DFT results

[r2SCAN+rVV10 with HSE06 band edges] orthorhombic BaYAgTe3 in Cmcm, #63, Y-site Co (remark: further charges may be stable): FWHM at 300 K of the luminescence from hole capture by a centre of charge -2 = 0.35 eV
[r2SCAN with HSE06 band edges] CaWO4 in I41/a, F on O's site: FWHM at 300 K of the luminescence from hole capture by a centre of charge 0 = 0.69 eV
[r2SCAN with HSE06 band edges] tetragonal LaAgOTe in P4/nmm, #129, antisite Te on the O sublattice (remark: further charges may be stable): FWHM at 300 K of the luminescence from hole capture by a centre of charge -2 = 0.35 eV
[r2SCAN with HSE06 band edges] tetragonal CuZn2AlS4 in I-42m, #121, S-site N (remark: further charges may be stable): photoluminescence linewidth at 300 K for recombination of a conduction-band electron with the defect in charge state 0 = 0.30 eV
[DD-RSH-CAM] indium phosphide (InP), In-site Na (remark: further charges may be stable): photoluminescence linewidth at 300 K for recombination of a conduction-band electron with the defect in charge state -1 = 0.27 eV
[HSE06] triclinic HfZr3O8 in P1, #1, O vacancy, at (0.34, 0.36, 0.4), Wyckoff 1a (remark: further charges may be stable): FWHM at 300 K of the luminescence from hole capture by a centre of charge +1 = 0.65 eV
[r2SCAN with HSE06 band edges] orthorhombic strontium hydroxide (Sr(OH)2) in Pnma, #62, H vacancy, 4c (0.41, 0.25, 0.19): photoluminescence linewidth at 300 K for recombination of a conduction-band electron with the defect in charge state 0 = 0.75 eV
[r2SCAN with HSE06 band edges] BaSi2O5 in Pnma, O vacancy, site 8d at 0.09 0.04 0.76 (remark: further charges may be stable): photoluminescence linewidth at 300 K for recombination of a conduction-band electron with the defect in charge state +1 = 0.85 eV
[r2SCAN with HSE06 band edges] cubic sodium thioarsenite (Na3AsS3) in P213, #198, As-site Ge: photoluminescence linewidth at 300 K for recombination of a conduction-band electron with the defect in charge state 0 = 0.55 eV
[r2SCAN with HSE06 band edges] celestine (SrSO4) in Pnma, C on O's site, site 4c at 0.41 0.25 0.91: photoluminescence linewidth at 300 K for recombination of a conduction-band electron with the defect in charge state -1 = 0.79 eV
[r2SCAN with HSE06 band edges] diamond (carbon), substitutional Cu: photoluminescence linewidth at 300 K for recombination of a conduction-band electron with the defect in charge state 0 = 0.32 eV
[r2SCAN+rVV10 with HSE06 band edges] Ba2Ge2Te5 in Pna21, I on Te's site, site 4a at 0.08 0.7 0.55: FWHM at 300 K of the luminescence from hole capture by a centre of charge 0 = 0.28 eV